Calculated properties

a free-standing (011) film of 8 cation layers cut from polar orthorhombic (Pca21) HfO2, polar axis c, with 3 H2O taken up on each face per 37 Å² cell
functional: r2SCAN+rVV10
remark: not checked against measurements; the bare film is only metastable; sensitive to the arrangement of H
change in ionisation energy from the bare film (from the bulk band edge, mean of both faces): 0.33 eV

α-cristobalite SiO2(101) with 4.9 single silanols per nm², those unreacted O-H bonds that were held in place (2 per cell) around the step Ta-O-H* + HfCl4 → Ta-O-HfCl3* + HCl (earlier: TaCl5 binds at O-H and loses Cl as HCl, then H2O replaces the grafted group's Cl with OH, releasing HCl (four times)), 1.6 nm² cell
functional: finite-field PBEsol
remark: not checked against measurements; the product may have lower forms; each bond is taken as a local mode
summed infrared intensity of their stretches (after the step, field normal to the surface): 6 km/mol

TiF adsorbed on Al-terminated γ-TiAl(110) precovered with 17.5 Al per nm², A = 1.37 nm²
functional: RPBE//rev-vdW-DF2
remark: the same calculation in rev-vdW-DF2 missed its lab check on clean surfaces
formation energy (against Ti(s), HF(g) and H2(g)): -1.60 eV

bare Mo(110), band of the rock of CH3 bonded to In and Mo (the higher in wavenumber of 2 such; one mode per cell) at the reacting site after the step InMe3 → InMe2* + Me*, 1.1 nm² cell
functional: rev-vdW-DF2
remark: not checked against measurements; the product may have lower forms
infrared intensity (per cell, field normal to the surface): 0.0 km/mol